Er7FeI12 (R-3) by r2SCAN+rVV10 -> elastic constant (C11) 45.2 GPa, elastic constant (C12) 12.8 GPa, elastic constant (C13) 11.8 GPa, elastic constant (C33) 44.7 GPa, elastic constant (C44) 13.9 GPa, elastic constant (C14) 1.9 GPa
ZnPd3 (P6_3/mmc, no. 194) by r2SCAN meta-GGA -> states at the Fermi level per eV per atom of its element (Pd 4d) 1.30, states at the Fermi level per eV per atom of its element (Zn 3d) 0.012
Ag2Gd (I4/mmm, no. 139) by r2SCAN meta-GGA -> bulk modulus 79 GPa
Ag4CuCa5 (P4/mmm, no. 123) by r2SCAN meta-GGA -> permittivity at 633 nm (ε1) -9.9, permittivity at 633 nm (ε2) 9.2